First-principles data

At the HSE06@PBE level, ordered CdS0.1Se0.9 (Cm, #8) (+4.5% [010]/[100] shear strain) shows a calculated minimum vertical band gap of 1.322 eV.